First-principles data

According to r²SCAN+rVV10, the etch step (*O)3Si(OH) + HF(g) → (*O)2SiF(OH) + *OH (HF breaking the Si-O back bond) on amorphous SiO2 with 1.4 × 10¹⁴ free OH groups/cm² (reacting Si initially has O nearest neighbors at 1.62, 1.63, 1.65 and 1.66 Å and loses its bond to the one at 1.66 Å, 1.45 nm² cell) (remark: one patch of a glass that a learned potential made; one site of one small amorphous model; the surface is metastable, as it has a lower form; charges from the smooth valence density) has a total Bader charge of the gas-derived atoms at the transition state of -0.10 e and an overall Bader (AIM) charge on the atoms of gas-phase origin with the products adsorbed on the surface of -0.18 e.